First-principles data

Task: estimate the RPBE result for Re_1 on Ni(100).
Answer: distance to the nearest Ni atom (at the easiest hop's saddle) 2.26 Å, height above the clean surface's outermost atom (at the easiest hop's saddle) 1.72 Å, Bader charge (at the easiest hop's saddle) 0.10 e and magnitude of its Hirshfeld spin moment (at the easiest hop's saddle) 2.77 μB